First-principles data

[optB88-vdW] Sn2SeTe [Pmc21]: E_f = -0.4 eV atom⁻¹
[DFT-r2SCAN] Hf4MnRh3 [#123]: E_f = -0.7 eV atom⁻¹
[r2SCAN+SOC] Pd3Ag2Sn [#65]: E_f = -0.3 eV atom⁻¹
[DFT-HSE06] RbLi2F3 [#139]: E_f = -2.9 eV atom⁻¹
[DFT-PBEsol] Li2AgMnCl6 [P1]: E_f = -1.2 eV atom⁻¹
[SevenNet-0 (machine-learned potential)] Ca3Ni8In [#160]: E_f = -0.2 eV atom⁻¹
[PET-MAD-S 1.6 (machine-learned potential)] Cd8S4SeTe3 [Cm]: E_f = -0.7 eV atom⁻¹
[DFT-r2SCAN] Hf5TiCo4Li6 [#38]: E_f = 0.0 eV atom⁻¹
[rev-vdW-DF2] In2Al3PAs4 [Cm] (remark: doubtful: it includes the strain energy of another functional's geometry): E_f = -0.4 eV atom⁻¹
[TM] CaMgAu2 [#123] (remark: doubtful: it includes the strain energy of another functional's geometry): E_f = -0.5 eV atom⁻¹
[SevenNet-0 (machine-learned potential)] ordered V3As0.75P0.25 [#202]: E_f = -0.4 eV atom⁻¹
[DFT-HSE06] Co2Zr2TiGe4 [#8] (remark: doubtful: it includes the strain energy of another functional's geometry): E_f = -0.5 eV atom⁻¹
[r2SCAN+SOC] Hf3Ti2In3 [#193] (remark: doubtful: it includes the strain energy of another functional's geometry): E_f = -0.2 eV atom⁻¹
[r2SCAN+SOC] Ca2Au3Zn6 [#189] (remark: doubtful: it includes the strain energy of another functional's geometry): E_f = -0.4 eV atom⁻¹
[PET-MAD-S 1.6 (machine-learned potential)] LaZrCu [#63]: E_f = -0.1 eV atom⁻¹
[DFT-PBEsol] KZrO3 [#12] (remark: doubtful: two programs disagree under PBEsol): E_f = -2.6 eV atom⁻¹
[DFT-PBEsol] ZnInAsSe [#160]: E_f = -0.4 eV atom⁻¹
[DFT-PBEsol] Lu3ScH4O4Se4 [#8]: E_f = -1.9 eV atom⁻¹
[r2SCAN+D3(BJ)] ordered GeS1.5Se0.5 [#8]: E_f = -0.4 eV atom⁻¹
[PET-OMAD-S (machine-learned potential)] NbMo [P4/nmm]: E_f = -0.1 eV atom⁻¹
[DFT-r2SCAN] Ni3PdSi4 [#107]: E_f = -0.4 eV atom⁻¹
[DFT-r2SCAN] ZrNiCu4 [F-43m]: E_f = -0.2 eV atom⁻¹
[DFT-HSE06] BaSr3Pd [Pm-3m]: E_f = -0.3 eV atom⁻¹
[DFT-r2SCAN] Cs2PtIClBr2 [#6]: E_f = -1.4 eV atom⁻¹